crystal  case  method  remark  stable charge state across the Si₀.₇₅Ge₀.₂₅ band gap [e]
Si dangling bond (backed by three Si) with added NH2 near the interface of SiO2 on Si0.75Ge0.25(001) strained to Si  0.8 Å into the Si0.75Ge0.25 from interface 2  DFT-r2SCAN  one site in one model; shallow levels aren't counted; a lower structure may be missing; its depth differs with its charge  0.00